Calculated properties

compound & case & method & remark & result \\
\hline
bare C54-TiSi2(001) & tetrakis(dimethylamido)hafnium adsorbed on a full inhibitor layer of ethanol (bound by EtOH → C2H5O* + H*; 5.1 per nm²), less one molecule per cell,, 1.57 nm² cell & r2SCAN+rVV10 & the slab has a lower form & minimum distance between hydrogen atoms of the molecule and hydrogen atoms of the inhibitors 2.00 Å; vertical distance of the precursor's Hf above the undisturbed layer's highest heavy atom 2.4 Å; q_Bader of the adsorbed molecule 0.00 e \\
α-cristobalite SiO2(101) with 4.9 single silanols per nm² & reaction Ru(PhEt)(Et-chd) → Ru(PhEt)* + Et-chd (with further changes of bonds; Ru(PhEt)(Et-chd) = (1-ethyl-1,4-cyclohexadiene)(ethylbenzene)ruthenium), 1.63 nm² cell, gas at 10 Pa & transition-state theory on rev-vdW-DF2//r2SCAN+rVV10 & this method missed its lab check on sticking probabilities; a lower path may exist; other bonds change too; the saddle covers only part of the step; the saddle may be that of another motion; with estimated vibrations & common logarithm of the net per-site reaction rate in s⁻¹ at 150 °C, competition from other reactions ignored -14.8; common logarithm of the net per-site reaction rate in s⁻¹ at 250 °C, competition from other reactions ignored -12.4; common logarithm of the net per-site reaction rate in s⁻¹ at 350 °C, competition from other reactions ignored -10.7; common logarithm of the net per-site reaction rate in s⁻¹ at 450 °C, competition from other reactions ignored -9.5 \\
bare (100) face of copper & reaction Ru(tmm)(CO)3 → Ru(tmm)(CO)2* + CO* (Ru(tmm)(CO)3 = tricarbonyl(trimethylenemethane)ruthenium) at a full inhibitor layer of aniline (bound by aniline → C6H6N* + ½ H2; 3.9 per nm²), in-plane cell area 1.01 nm², pressure of the gas 10 Pa & transition-state theory on rev-vdW-DF2//r2SCAN+rVV10 & not checked against measurements; a surface atom is drawn up, over an unknown barrier; from a constrained structure, not a true saddle; with estimated vibrations & Arrhenius activation energy at 250 °C, relative to the adsorbed state 2.39 eV; log10 of the rate constant from the adsorbed state in s⁻¹ at 250 °C -10.2; log10 of the reverse rate constant in s⁻¹ at 250 °C 11.7; log10 of the forward turnover frequency in s⁻¹ at 250 °C, neglecting the reverse reaction -19.7 \\
Mo native oxide, modeled as a-MoO3 with 4.1 OH/nm² & reaction O-H* + Ru(EtCp)2 → O-Ru(EtCp)* + EtCpH (Ru(EtCp)2 = bis(ethylcyclopentadienyl)ruthenium) at a full inhibitor layer of pyridine (bound by pyridine → C5H4N* + H*; 2.0 per nm²), less one molecule per cell,, in-plane cell area 1.46 nm², pressure of the gas 10 Pa & transition-state theory on rev-vdW-DF2//r2SCAN+rVV10 & not checked against measurements; a structure isn't fully relaxed; one patch of a glass that a learned potential made; with estimated vibrations & Arrhenius desorption energy E_des of the gaseous product, T = 250 °C 0.92 eV; log10 k in s⁻¹ for the product desorption step at 250 °C 9.8 \\
disordered RuO2/Ru(0001) with 3.8 OH nm⁻², a stand-in for ruthenium's native oxide & reaction O-H* + HfCp(OMe)3 → O-Hf(OMe)3* + CpH (HfCp(OMe)3 = (cyclopentadienyl)trimethoxohafnium), lateral cell area: 1.57 nm² & rev-vdW-DF2//r2SCAN+rVV10 & r2SCAN+rVV10 missed its lab check on barriers; its electronic state is in doubt; one patch of a glass that a learned potential made & transition-state energy referenced to the reactants at infinite separation -0.61 eV \\
bare (0001) face of ruthenium & HfCl4 adsorbed on a full inhibitor layer of 1,3-diisopropylimidazol-2-ylidene (bound by IiPr → C9H15N2* + ½ H2; 1.9 per nm²), less one molecule per cell,, lateral cell area: 1.57 nm² & r2SCAN+rVV10 & - & minimum interatomic distance between Cl of the adsorbed molecule and Ru of the substrate surface 2.50 Å; minimum interatomic distance between Hf of the adsorbed molecule and Ru of the substrate surface 2.51 Å; vertical distance of the precursor's Hf above the undisturbed layer's highest heavy atom -1.8 Å; q_Bader of the adsorbed molecule -0.58 e \\
W(110)-(2×1)-O (0.5 ML, threefold hollow sites) & reaction Hf(NMe2)4 → Hf(NMe2)3* + NMe2* (Hf(NMe2)4 = tetrakis(dimethylamido)hafnium) at a full inhibitor layer of butanethiol (bound by BuSH → C4H9S* + ½ H2; 5.3 per nm²), in-plane cell area 1.70 nm², pressure of the gas 10 Pa & transition-state theory on r2SCAN+rVV10 & not checked against measurements; from a constrained structure, not a true saddle; with estimated vibrations & log10 of the pre-exponential factor for the reaction from the adsorbed state in s⁻¹ at 250 °C 8.1; log10 of the rate constant from the adsorbed state in s⁻¹ at 250 °C -53.9 \\
bare (111) face of rhodium & reaction RuO4 → RuO3* + O*, in-plane cell area 0.99 nm², pressure of the gas 10 Pa & transition-state theory on r2SCAN+rVV10 & this method missed its lab check on sticking probabilities; a bond of the adsorbed molecule is much longer than in the gas; a higher saddle may lie on the way; a lower path may exist; r2SCAN+rVV10's magnetism here may be an artefact & common logarithm of the net per-site reaction rate in s⁻¹ at 150 °C, competition from other reactions ignored 4.3; common logarithm of the net per-site reaction rate in s⁻¹ at 250 °C, competition from other reactions ignored 4.3; common logarithm of the net per-site reaction rate in s⁻¹ at 350 °C, competition from other reactions ignored 4.2; common logarithm of the net per-site reaction rate in s⁻¹ at 450 °C, competition from other reactions ignored 4.2 \\
non-crystalline HfO2 with 6.7 surface OH groups per square nanometer & reaction C6H4N3* + H* → benzotriazole at a full inhibitor layer of benzotriazole (bound by benzotriazole + OH* → C6H4N3* + H2O; 4.2 per nm²), lateral cell area: 1.19 nm² & transition-state theory on rev-vdW-DF2//r2SCAN+rVV10 & r2SCAN+rVV10 missed its lab check on layers' densities and losses; one patch of a glass that a learned potential made & forward activation energy from the Arrhenius equation at 250 °C 0.25 eV; log10 k_fwd (k_fwd in s⁻¹) at 250 °C 10.0; log10 of the reverse rate constant in s⁻¹ at 250 °C 11.9; Arrhenius desorption energy E_des of the gaseous product, T = 250 °C 0.94 eV; log10 k in s⁻¹ for the product desorption step at 250 °C 8.4 \\
Mo(110)-(2×1)-O (0.5 ML, threefold hollow sites) & MoF6 adsorbed, in-plane cell area 1.12 nm², pressure of the gas 10 Pa & transition-state theory on r2SCAN+rVV10 & not checked against measurements; includes a rearrangement of the surface & log10 of the equilibrium site occupancy (fraction of sites) by the intact molecule at 250 °C, neglecting reactions 0.0 \\
clean TiN(100) & reaction [I]* + Ru(EtCp)2 → EtCp* + [I]Ru(EtCp) (Ru(EtCp)2 = bis(ethylcyclopentadienyl)ruthenium) at a full inhibitor layer of iodoethane (bound by EtI → C2H5* + I*; 1.7 per nm²), in-plane cell area 1.78 nm², pressure of the gas 10 Pa & transition-state theory on rev-vdW-DF2//r2SCAN+rVV10 & not checked against measurements; no saddle was found; the products lie above the transition state; with estimated vibrations & common logarithm of the net per-site reaction rate in s⁻¹ at 150 °C, competition from other reactions ignored -24.6; common logarithm of the net per-site reaction rate in s⁻¹ at 250 °C, competition from other reactions ignored -16.8; common logarithm of the net per-site reaction rate in s⁻¹ at 350 °C, competition from other reactions ignored -13.1 \\
bare (111) face of platinum & bis(2,4-dimethylpentadienyl)ruthenium adsorbed, lateral cell area: 1.07 nm² & transition-state theory on optB88-vdW//r2SCAN+rVV10 & not checked against measurements; its electronic state is in doubt; the adsorbed molecule has a nearly broken bond & Arrhenius E_des for intact molecular desorption at 250 °C 2.36 eV; 150 °C rate constant for desorption as the intact molecule, as log10(k/s⁻¹) -8.1; 250 °C rate constant for desorption as the intact molecule, as log10(k/s⁻¹) -2.7; 350 °C rate constant for desorption as the intact molecule, as log10(k/s⁻¹) 1.0; 450 °C rate constant for desorption as the intact molecule, as log10(k/s⁻¹) 3.6 \\
bare (110) face of tantalum & reaction MoF6 → MoF4* + F* + F* (in which further bonds part too), lateral cell area: 1.23 nm² & RPBE//r2SCAN+rVV10 & not checked against measurements; other bonds change too & reaction energy with the products still adsorbed, referenced to the separated reactants -5.44 eV \\
non-crystalline TiO2 with 4.1 surface OH groups per square nanometer & reaction Ru(cymene)(chd) → Ru(cymene)* + chd (Ru(cymene)(chd) = (1,3-cyclohexadiene)(p-cymene)ruthenium), in-plane cell area 1.46 nm², pressure of the gas 10 Pa & transition-state theory on HSE06-D3(BJ)//r2SCAN+rVV10 & not checked against measurements; one patch of a glass that a learned potential made & Arrhenius desorption energy E_des of the gaseous product, T = 250 °C 0.92 eV; log10 k in s⁻¹ for the product desorption step at 250 °C 7.8 \\
Si0.5Ge0.5(100):OH,H with OH on Si and H on Ge in each dimer, alternating sides along the row & reaction O-H* + HfCl4 → O-HfCl3* + HCl, in-plane cell area 1.22 nm², pressure of the gas 10 Pa & transition-state theory on HSE06-D3(BJ)//r2SCAN+rVV10 & r2SCAN+rVV10 missed its lab check on sticking probabilities; one random arrangement of the alloy & common logarithm of the net per-site reaction rate in s⁻¹ at 150 °C, competition from other reactions ignored 4.1; common logarithm of the net per-site reaction rate in s⁻¹ at 250 °C, competition from other reactions ignored 4.1; common logarithm of the net per-site reaction rate in s⁻¹ at 350 °C, competition from other reactions ignored 4.0; common logarithm of the net per-site reaction rate in s⁻¹ at 450 °C, competition from other reactions ignored 3.7 \\
NH2/NH-terminated amorphous Si3N4 (4.3 NH2/nm², 4.3 NH/nm²) & (1,3-cyclohexadiene)(methylcyclopentadienyl)iridium adsorbed, in-plane cell area 1.16 nm², pressure of the gas 10 Pa & transition-state theory on HSE06-D3(BJ)//r2SCAN+rVV10 & not checked against measurements; one patch of a glass that a learned potential made; the slab has a lower form & log10 of the equilibrium site occupancy (fraction of sites) by the intact molecule at 250 °C, neglecting reactions -4.8 \\